| Crystal | Space group | Case | Method | Result |
|---|---|---|---|---|
| MnP | P63/mmc, #194 | - | r²SCAN | lead of parallel spins over the best other order -37 meV per magnetic atom |
| Cd2GeSiAs4 | I-4 | - | DD-RSH-CAM with spin-orbit coupling | computed band gap 1.0 eV |
| RbCrI3 | C2/c | - | r2SCAN+rVV10 | holes' distance to the next band at their edge 1.13 eV; electrons' least distance to the next band, among the states near their edge 1.91 eV; holes' least distance to the next band, among the states near their edge 0.91 eV |
| HgTaO3 | C2/m, #12 | - | a calculation of effective masses (r2SCAN on HSE06's structure, without spin-orbit coupling) | mean hole mass in r2SCAN 1.89 mₑ; density-of-states mass of the electrons 1.85 mₑ; electron mass in the lightest direction 0.69 mₑ; electron mass in the heaviest direction 3.60 mₑ; electrons' distance to the next band at their edge 1.08 eV; density-of-states mass of the holes 4.95 mₑ |
| YAg2Zn3 | P6/mmm, #191 | element: Y | PET-MAD, harmonic, on a structure that the potential relaxed and DFT didn't | lowest optical phonon at Γ (negative if imaginary) by a learned potential 42 cm⁻¹; highest phonon at Γ without the LO shift by a learned potential 226 cm⁻¹; lowest phonon among the waves that double the cell (negative if imaginary) by a learned potential 41 cm⁻¹; most imaginary phonon (negative, or 0 if there is none) by a learned potential 0 cm⁻¹; top of the phonon spectrum by a learned potential 242 cm⁻¹; mean phonon frequency by a learned potential 121 cm⁻¹ |
| BaZr2P3 | P-3m1, #164 | - | linear response in PBEsol | electron-phonon coupling λ 0.36 |
| NaLaRhH5 | P4/nmm, #129 | - | r²SCAN | net magnetic moment 0.0 μB/atom |
| Li4B3C | P-3m1, #164 | - | r2SCAN+rVV10 | spin polarisation of the current, negative for the minority spin 0.0 %; root-mean-square Fermi velocity 10.74 10⁵ m/s; lowest plasma frequency of any direction 2.86 eV; resistivity times mean free path 16.5 10⁻¹⁶ Ω m²; resistivity times mean free path, along the best axis 6.8 10⁻¹⁶ Ω m²; resistivity times mean free path, along the worst axis 60.2 10⁻¹⁶ Ω m² |
| K2ZrTeO6 | Fm-3m, #225 | - | r²SCAN | formation energy -2.3 eV/atom |
| NbTe | Pmmn, #59 | - | r2SCAN+rVV10 | volume 23 Å³/atom |
| K3TaO4 | P-62m, #189 | - | r²SCAN | net magnetic moment 0.0 μB/atom |
| Y2PSe | I41/amd, #141 | - | r²SCAN | net magnetic moment 0.0 μB/atom |